LiMgAs [F-43m] by r²SCAN -> V/N 19.5 A^3/atom
Cs-Au-Hg compound Cs2Au2Hg [Ibam] by PBE -> calculated minimum direct band gap 0.98 eV